Computed values

ScMnS2 (P4/mmm, No. 123) was studied in r2SCAN meta-GGA, where its volume equals 18 A^3/atom.
Within PET-OMat-S (machine-learned potential), a substitutional Ti impurity at the Sc site (next to 1 As, 3 P and 2 S) in Sc6As2P3S (P-1, No. 2) (1 in every 18 substituted) is found to have a ΔE_sub of 1.3 eV.
Within r2SCAN meta-GGA, a substitutional Ti impurity at the Zr site in LaZrTe3 (C2/m, No. 12) (1 in every 6 substituted) is found to have a near-Fermi-level density of states (DOS, window half-width ≈ 0.4 eV) of 0.355 states/eV per atom, an electron spin polarization in an energy window around E_F of 12.66 %, a total spin moment m_s of the cell of 0.774 μB and a maximum atom-resolved spin moment of 1.281 μB.
Within DFT-LDA, CoIrAl2O8 (Immm) is found to have a net magnetic moment μ of 0.0 μB per atom.
The (001) surface plane of Nb2Sn (I4/mmm, No. 139) (slab thickness = 13.6 Å) was studied in MVS, where its near-Fermi-level density of states (DOS, window half-width ≈ 0.2 eV) equals 0.845 states/eV per atom.
Within r²SCAN+D3(BJ)-ATM, the neutral Se vacancy (site 8 of 9) in Hf3Zr2SSe9 (P3m1, No. 156) (simulation box of 45 atoms) (remark: doubtful: the moment doesn't fit the electron count, so bands are partly filled on this k-mesh) is found to have a total spin moment m_s of the cell of 1.804 μB and a maximum atom-resolved spin moment of 0.261 μB.
Within r2SCAN meta-GGA, the (100) surface plane of Na2SrCoO4 (I-4, No. 82) (slab thickness = 14.2 Å) is found to have an ionization potential of 5.1 eV.
Within DFT (PBEsol), a neutral native In interstitial in Au2AgIn2 (Pmmn, No. 59) (simulation box of 30 atoms) is found to have a near-Fermi-level density of states (DOS, window half-width ≈ 0.4 eV) of 0.318 states/eV per atom.
Within HSE06 hybrid DFT, Ga2Al5Sb7 (R3m) is found to have a calculated max. energy gap near E_F of 1.302 eV and a calculated HOMO-LUMO energy gap ΔE_HL of 1.302 eV.
BaLa2O2 (I4/mmm, No. 139) was studied in DFT (PBEsol), where its volume equals 33 A^3/atom.
Within HISS, the (11-20) surface of InAl3BAs5 (R3m) (5.9 Å film) is found to have an E_vac − E_CBM of 4.4 eV.
Within HSEsol, the neutral O vacancy (site 1 of 5) in ZnTe2V2O10 (P-1, No. 2) (simulation box of 30 atoms) (remark: doubtful: differences from other cells or methods may come from unequal k-meshes, smearings or other settings) is found to have a maximum atom-resolved spin moment of 0.782 μB.